| crystal | space group | system | functional | remark | result |
|---|---|---|---|---|---|
| Sc2Ni3Pt3 | Pmmm | (112) surface, ending in Sc2Ni3Pt3 over Sc2Ni3Pt3 | r2SCAN | - | isotropic part of the surface stress tensor (positive for tension) 2.1 N/m |
| face-centered cubic Pd | - | (111) surface plane, top layer Pd, then Pd | r2SCAN | - | outward shift δz of outer Pd atoms with respect to mid-slab -0.01 Å |
| YSbSe3 | P21/m | Mg on Y's site, in the growth that favours it most | r2SCAN+rVV10 with HSE06 band edges | - | formation energy with the Fermi level at midgap 0.00 eV |
| zinc-blende CdSe | F-43m | Ag on Cd's site | HSE06 | further charges may be stable | acceptor level (-/0) above E_v 0.49 eV; acceptor level (-/0) below E_c 1.03 eV |
| RbLaO2 | R-3m | - | r2SCAN | - | nearest-neighbour bond length d(La–O) 2.47 Å; nearest-neighbour bond length d(Rb–O) 2.99 Å |
| α-quartz SiO2 | - | pair made of carbon at the silicon position and lithium at an interstitial site | r2SCAN | C_Si–Li_i can rearrange into a lower defect | E_b for (C_{Si}-Li_{i})⁺ formed from C_{Si}⁰ + Li_{i}⁺ (energy released on pairing) 0.17 eV; E_b for (C_{Si}-Li_{i})⁰ formed from C_{Si}⁰ + Li_{i}⁰ (energy released on pairing) 2.00 eV |
| rhombohedral WMn3O6 | R-3, no. 148 | (02-21) surface plane, top layer O, then W, from the bulk band edges | r2SCAN+U | - | electron affinity 3.36 eV |
| monoclinic Sn2InBi3Se8 | C2/m, no. 12 | (100) surface plane, top layer Sn, then 2 Se | r2SCAN+rVV10 | - | surface formation energy 0.38 J/m² |